First-principles data

We ran HISS on Ag2PdSn [Amm2] (on the lattice of Ag2InSn) and found that its calculated band gap is 0.00 eV.
We ran DFT-HSE06 on orthorhombic NbTiMo2 [Imm2, orthorhombic] (same cell size and shape as NbWMo2) and found that its calculated band gap is 0.00 eV.
We ran SG4 on rhombohedral PdPtNiSi3 [R3m, rhombohedral] and found that its calculated band gap is 0.00 eV.
When rhombohedral NaLaLi2Cl6 [R3, rhombohedral] is calculated with r2SCAN0+SOC, the calculated band gap is 7.54 eV.
We ran HSEsol on orthorhombic TaTiN2 [Cmc21, orthorhombic] and found that its calculated band gap is 0.00 eV.
When orthorhombic SrCa2Se3 [Immm, orthorhombic] is calculated with DFT-HSE06, the calculated band gap is 3.02 eV.
We ran DFT-HSE06 on tetragonal AlPS4 (aluminium thiophosphate) [I-4, tetragonal] (-1% equibiaxial strain in (001)) and found that its calculated band gap is 3.52 eV.
When tetragonal Pd5ZnAs [P4/mmm, tetragonal] is calculated with DFT-PBEsol, the calculated band gap is 0.00 eV.